- CuTaNbSe4 in P2/m: r2SCAN+rVV10 mean atomic volume 19 Å³/atom